Simulation summary

Hf2TiSiC4 [P3m1], vanadium substitutional on Ti, 1 in every 4 substituted
functional: TM
remark: doubtful
cell spin magnetic moment: 0.193 Bohr magnetons
maximum site-projected spin moment: 0.013 Bohr magnetons

MoRu6Al5 [Immm]
functional: r²SCAN
mean density of states in a window of roughly ±0.4 eV centred on E_F: 0.492 states/eV per atom